- hydroxylated α-cristobalite SiO2(101) (single silanols, 4.9 OH/nm²), band of the O-H stretch of OH bonded to Si (3 modes per cell) at the reacting site before the step O-H* + MoOCl4 → O-MoOCl3* + HCl, supercell cross-section 1.6 nm²: r2SCAN+rVV10 (remark: not checked against measurements) infrared intensity (per cell, field normal to the surface) 11 km/mol
- OH-terminated α-Al2O3(0001) with 15.3 bridging OH nm⁻², band of the O-H stretch of hydrogen-bonded OH bonded to two Al (the 3rd highest in wavenumber of 4 such; one mode per cell) at the reacting site before the step O-H* + O-MoF5* → (O)2MoF4* + HF (earlier: MoF6 binds at O-H and loses F as HF), supercell cross-section 1.4 nm²: DFT-PBEsol (remark: not checked against measurements) infrared intensity (per cell, field normal to the surface) 5.6 km/mol
- Si0.5Ge0.5(100)-(2×1), with one H on each dimer atom, band of the bend of GeH bonded to three Si (mixed with the bend of GeH bonded to Ge and two Si; 2 modes per cell) at the reacting site before the step Si-H* + MoO2Cl2 → Si-MoO2Cl* + HCl, 1.2 nm² cell: rev-vdW-DF2 (remark: not checked against measurements; one random arrangement of the alloy) infrared intensity (per cell, field normal to the surface) 0.3 km/mol
- (2×1)-reconstructed Si(001) with all other surface sites left bare, band of the Sn-H stretch of SnH bonded to three Si (one mode per cell) at the reacting site before the step Cl* + H* → HCl(g) (at neighbouring atoms of two dimers in one row (Si-Cl and Sn-H)), supercell cross-section 2.4 nm²: DFT-PBEsol (remark: not checked against measurements; rough, from few k-points) infrared intensity (per cell, summed over both in-plane directions) 84 km/mol